formula & space group & case & theory & remark & result \\
\hline
protolytic elimination of HF from NbH$_{3}$F$_{2}$ + H$_{2}$ to form NbH$_{4}$F in the gas phase & - & - & collision-limit rate theory on PBE0-D3(BJ)//ωB97X-D3(BJ) & the same calculation in ωB97M-V missed its lab check on rates; no saddle was found, and the real rate may be far lower & log10 of an upper bound on the high-pressure-limit rate coefficient in cm³ molecule⁻¹ s⁻¹ at 100 °C -37.6; log10 of an upper bound on the high-pressure-limit rate coefficient in cm³ molecule⁻¹ s⁻¹ at 200 °C -31.2; log10 of an upper bound on the high-pressure-limit rate coefficient in cm³ molecule⁻¹ s⁻¹ at 300 °C -27.0; log10 of an upper bound on the high-pressure-limit rate coefficient in cm³ molecule⁻¹ s⁻¹ at 400 °C -24.1 \\
the reaction Al(CH3CH(CH2)CH3)F2* → Al(CH3CH(CH2)CH3)F* + F* on Al-terminated Ni2Al3(10-11) & - & - & r2SCAN+rVV10//rev-vdW-DF2 & this method puts whole depositions too far uphill & reaction energy with each species adsorbed separately 0.35 eV \\
BCl$_{3}$ on GaN(10$\bar{1}$0) where each outermost Ga holds one NH$_{2}$ and each outermost N holds one H & - & coverage 1.01 per nm², intact & HSE06-D3//r2SCAN+rVV10 & not checked against measurements & E$_{ads}$ (negative for stable adsorption) -2.08 eV \\
triclinic ordered GeSe$_{0.75}$S$_{0.25}$ & P$\bar{1}$ & Gd on the Ge site, an ordered alloy, on the 2i site with 1 S + 2 Se neighbours at a mean 2.53 Å, with the pure elements as reservoirs & rev-vdW-DF2 with HSE06 band edges & not converged with the cell's size; the guest's 4f shell is frozen; not checked against measurements & formation energy for E$_{F}$ in the middle of the band gap -3.22 eV; lowest-formation-energy charge state at midgap 1 e \\
Mg_1 on Pt(100) & - & - & transition-state theory on RPBE with r2SCAN+rVV10's prefactor & the same calculation in r2SCAN+rVV10 missed its lab check on barriers & single-path hopping rate in the most favorable direction at 25 °C 2.4 s⁻¹; single-path hopping rate in the most favorable direction at 100 °C 730 s⁻¹; single-path hopping rate in the most favorable direction at 250 °C 500000 s⁻¹; single-path hopping rate in the most favorable direction at 400 °C 1.8e+07 s⁻¹ \\
w-aluminium nitride & - & complex formed by Zn replacing Al and Zn replacing Al ($\mathrm{Zn_{Al}}$–$\mathrm{Zn_{Al}}$), charge +1, spin 3/2, about Cs symmetry, nucleus: N with 3 Al at 1.87 to 1.91 Å and 1 Zn at 1.98 Å, 3.26 Å from the atom with the most spin, mean of 2 alike & DD-PBE0 on HSE06 geometries & - & a$_{iso}$(¹⁴N) 2.95 MHz; ¹⁴N dipolar HFCC A$_{dip}$ (A∥ = A$_{iso}$ + 2A_dip) 3.72 MHz; ¹⁴N nuclear quadrupole coupling constant 2.39 MHz; Voronoi spin population of the atom 0.246 electrons \\
Al$_{2}$O$_{3}$(1$\bar{1}$02) (α phase, clean surface) & - & surface Al atom (bonded to 5 O, and to Cl of the adsorbate; 0.3 Å below the adsorbate-free surface's top heavy atom) beside intact adsorbed SiMe3Cl, coverage 0.82 per nm² & PBEsol ΔSCF on r2SCAN+rVV10 geometries & its lab check passed, but had no case like this; its calibration, in a metal, may not carry over; at best metastable, as a reacted form is lower & Al 2p3/2 binding energy (referenced to the vacuum level of the adsorbate-free surface, calibrated to one measured line) 79.16 eV \\
vacancy-compensated Ba-doped Hf$_{0.5}$Zr$_{0.5}$O$_{2}$ in the antipolar Pbca structure, 3.12% Ba on cation sites, 1.56% V_O on O sites & - & clamped to the polar phase's (001) plane at +1% biaxial strain, in its own lowest orientation, one quasi-random Zr16Hf15BaO63 cell & r2SCAN+rVV10 & not checked against measurements & pseudocubic short-axis length 4.992 angstrom; middle pseudocubic lattice parameter 5.093 angstrom; longest cell edge in the pseudocubic setting 5.325 angstrom \\
amorphous In-Ga-Zn oxide (In:Ga:Zn = 2:3:1) & - & In atom (bonded to 6 O and 1 H; to 6 O without the defect; 1.97 Å from the defect) at interstitial H (charge -1; as H on metal; nearest metals In at 1.9 Å, In at 2.0 Å, Ga at 3.0 Å, Ga at 3.2 Å and In at 3.4 Å) & HSE06 on r2SCAN geometries & such values missed their lab check, which had only other elements; a learned potential made the glass; the structure isn't a minimum in HSE06; usually not the lowest form at this charge & ¹¹⁵In NMR quadrupolar coupling parameter C_Q -303 MHz \\
TiCp(NMe2)3 adsorbed on bare C54-TiSi2(001) & - & coverage 0.64 per nm², reacted: split into TiC6H18N3 (on Si and Ti) and C5H5 (on Ti), 5 Ti-C bonds opened and 1 Ti-H bond formed & rev-vdW-DF2 & not checked against measurements; the thin slab distorts; the surface is metastable, as it has a lower form; other products may be lower & ΔE$_{ads}$, reactive, from the gas phase (exothermic < 0) -2.53 eV \\
amorphous InGaZnO$_{4}$ cooled from the melt at 270 K/ps & - & O atom (neighbours In at 2.03 Å (which has 5 O), In at 2.15 Å (5 O), In at 2.28 Å (6 O)), defect-free, quenched sample 8, 1 eV broadening, energy scale calibrated to ZnO's measured peak & LAK with a full core hole on r2SCAN geometries & such values missed their lab check; a learned potential made the glass & O K-edge absorption threshold (taken at a cross-section of 0.25 Mb) 530.92 eV; O K-edge XAS centroid (528–548 eV) 538.25 eV; O K-edge XAS peak position (1st of 4 peaks) 532.9 eV; energy position of oxygen K-edge XANES peak 2 of 4 537.7 eV; O K-edge XANES peak position (peak 3 of 4) 542.0 eV; photon energy of the 4th of 4 absorption maxima at the oxygen K edge 545.7 eV \\
free-standing (001) slab of monoclinic (P21/c) ZrO$_{2}$ with 6 cation layers & - & 2×1 cell, bare, doped with 1 Ta for Zr and 1 N for O per 54 Å² cell, dopants in the middle layers & LDA on r2SCAN+rVV10 geometries & not checked against measurements & solution energy, taking up monoclinic TaON and giving off monoclinic ZrO$_{2}$ 0.603 eV per Ta; absolute change in vacuum-level offset upon doping 0.16 eV \\